monoclinic RbMgPdCl₆ [C2, monoclinic] was studied in r2SCAN+rVV10, where its electron band mass equals 8.90 m_e.